WO3 in Pm-3m, +2.4% biaxial strain parallel to (111)
functional: SevenNet-l3i5 (machine-learned potential)
strain-induced change in total energy: 13.27 meV per atom
average in-plane normal stress (+ tensile, − compressive): 6.124 GPa

RbMgAgTe2 in I-4m2, uniaxial strain ∥ [001]: -0.5%
functional: mBEEF
strain-induced change in total energy: 0.096 meV per atom
uniaxial stress σ (positive in tension): -0.153 GPa

LiLuNiSn in F-43m, (001) in-plane biaxial strain of +2%, no out-of-plane cell relaxation
functional: SevenNet-l3i5 (machine-learned potential)
strain-induced change in total energy: 8.215 meV per atom
average in-plane normal stress (+ tensile, − compressive): 3.725 GPa

AlN in Fm-3m, +3.6% shear strain between [110] and [001]
functional: AM05
strain-induced change in total energy: 10.57 meV per atom
τ: 11.32 GPa

Cu2Bi2O2SSe in P4mm, uniaxial strain ∥ [001]: +2.4%
functional: r²SCAN+D3(BJ)
strain-induced change in total energy: 2.231 meV per atom
uniaxial stress σ (positive in tension): 1.841 GPa

BeZn3Te4 in I-42m, -1% biaxial strain parallel to (001)
functional: PBEsol
strain-induced change in total energy: 1.267 meV per atom
average in-plane normal stress (+ tensile, − compressive): -0.781 GPa

CoPt2NiSi2 in R3m, +0.75% biaxial strain parallel to (0001)
functional: SevenNet-0 (machine-learned potential)
remark: doubtful: it relaxed to a cell whose proportions differ from the given one's by over 8%
strain-induced change in total energy: 0.963 meV per atom
average in-plane normal stress (+ tensile, − compressive): 1.432 GPa

SnSi7 in I-42m, -1% biaxial strain in the (001) plane
functional: GFN1-xTB (tight binding)
strain-induced change in total energy: 1.788 meV per atom
average in-plane normal stress (+ tensile, − compressive): -1.265 GPa